Computed values

[r2SCAN] Hf4ZnC2N (#166): computed band-gap energy = 0.00 eV
[HSE06] Pm6US12 (#148) (remark: 4f levels left out): computed band-gap energy = 2.02 eV
[HSE06] SrNi3Ir2 (#63): computed band-gap energy = 0.00 eV
[HSE06] Pb3SnBr6Cl2 (#12): computed band-gap energy = 2.78 eV
[HSE06] CsKZnCl4 (#11): computed band-gap energy = 6.07 eV
[r²SCAN+rVV10] C14H19BF2O3 (P-1): computed band-gap energy = 3.59 eV
[r2SCAN] V4MoMn (#123): computed band-gap energy = 0.00 eV
[r2SCAN] Tm2CuB4O10 (#14) (remark: 4f levels left out): computed band-gap energy = 1.37 eV
[HSE06] Y2Se2S (#12): computed band-gap energy = 2.24 eV
[r²SCAN+rVV10] Rb2CePa2Te6 (#12): computed band-gap energy = 0.00 eV
[HSE06] C9H5NO3 (#60): computed band-gap energy = 2.58 eV
[r²SCAN+rVV10] La3RuBr3 (#214): computed band-gap energy = 0.00 eV